Simulation summary

Task: estimate the PBE+D3(BJ) result for a Cl substitutional on S (ClS) in Ga2SeS [P63mc, No. 186] (-1.5% equibiaxial strain parallel to (0001), Cl doping level 12.5%) (remark: doubtful: the moment doesn't fit the electron count, so bands are partly filled on this k-mesh).
Answer: calculated widest gap near the Fermi level 0.779 eV and calculated gap between filled and empty levels 0.000 eV

Task: estimate the LDA result for a thin film exposing the (110) face of cobalt disilicide (CoSi2) (t ≈ 8 Å, outermost Si atoms replaced with Ti).
Answer: density of states within about 0.2 eV of the Fermi level 0.793 states/eV per atom

Task: estimate the PBEsol result for a 2D slab of germanium monosulfide (GeS).
Answer: electron affinity 3.48 eV

Task: estimate the MACE-MPA-0 (machine-learned potential) result for InAl4P3As2 [Imm2, No. 44].
Answer: energy of formation -0.49 eV/atom